First-principles data

Calculations on neutral V_Al in AlTi₂ in I4/mmm (27 atoms per supercell) with HISS yield a DOS within ~0.4 eV of EF of 0.371 states/eV per atom.
Calculations on a neutral In vacancy (next to 2 Co and 8 In) in CoIn8 in P31m (27-atom cell) with LDA yield a DOS within ~0.4 eV of EF of 0.586 states/eV per atom.
With PBEsol, we obtain for neutral V_Sn (site 6 of 7) in ordered Sn₀.₄₃₇₅Ge₀.₃₇₅Si₀.₁₈₇₅ in P3m1 (48 atoms per supercell) a DOS within ~0.4 eV of EF of 0.202 states/eV per atom.
With optPBE-vdW, we obtain for neutral S_W (site 1 of 2) in MoS₈TaW₂ in P1 (24 atoms per supercell) a DOS within ~0.4 eV of EF of 0.180 states/eV per atom.
Calculations on Cd_In in ordered Nb₂In₀.₅Ga₀.₅B in P6̄m2 (1-in-4 replacement) with r2SCAN yield a DOS within ~0.4 eV of EF of 0.328 states/eV per atom.
Calculations on neutral V_Ag in AgInSn₂Te₄ in P2/m (32 atoms per supercell) with r2SCAN yield a DOS within ~0.4 eV of EF of 0.371 states/eV per atom.
Calculations on LaY5Sb3As3 in Cm with PBEsol yield a DOS within ~0.4 eV of EF of 0.171 states/eV per atom and a mixing energy relative to LaY₅Sb₆ and LaY₅As₆ in the C2/m structure of 26.99 meV per atom.
With r2SCAN, we obtain for neutral Oᵢ in As₄Cu₃La₂Pd in P4̄m2 (30 atoms per supercell) a DOS within ~0.4 eV of EF of 0.287 states/eV per atom.
Calculations on Mn_Pt (5-fold site) in MoPt₂Si₃ in Pmc2₁ (12.5% Mn doping) with r2SCAN yield a DOS within ~0.4 eV of EF of 0.248 states/eV per atom, a near-EF spin polarization of -16.76 %, a total spin magnetic moment of the cell of 2.925 μB and a maximum local spin moment of 2.988 μB.
With HSE06, we obtain for ScZrGa4 in Imm2 a DOS within ~0.4 eV of EF of 0.323 states/eV per atom.
Calculations on ordered Hf₀.₅Zr₀.₅TiAs in Cmcm with LDA yield a DOS within ~0.4 eV of EF of 0.601 states/eV per atom.
With LDA, we obtain for VTa2Si2 in P4/mbm a DOS within ~0.4 eV of EF of 0.650 states/eV per atom.
Calculations on a neutral V-on-Hf antisite (site 2 of 2) in Hf4VC5 in R-3m (30-atom cell) with MS-PBEl yield a DOS within ~0.4 eV of EF of 0.271 states/eV per atom.
With r2SCAN, we obtain for CaAgCu4 in I-4m2 a DOS within ~0.4 eV of EF of 0.403 states/eV per atom, a polycrystalline shear modulus in the Voigt-Reuss-Hill approximation of 31.98 GPa, a Hill Young's modulus EH of 86.71 GPa, an elastic constant C11 of 142.9 GPa, an elastic constant C12 of 78.63 GPa and an elastic constant C13 of 79.75 GPa.
With vdW-DF3-opt1, we obtain for neutral V_Si in AlCoSi in F4̄3m (24 atoms per supercell) a DOS within ~0.4 eV of EF of 0.620 states/eV per atom.
With LDA, we obtain for neutral Pd_Cu (next to 6 Cu and 8 Pd) in Cu₅GePd₆ in Immm (24 atoms per supercell) a DOS within ~0.4 eV of EF of 0.345 states/eV per atom.